Computed values

[HSE06 at r²SCAN's lattice] monoclinic hafnium oxide, W-H pair (W_Hf–H_i), C1 geometry, q = 0: bond length H-W (at the defect) = 1.645 Å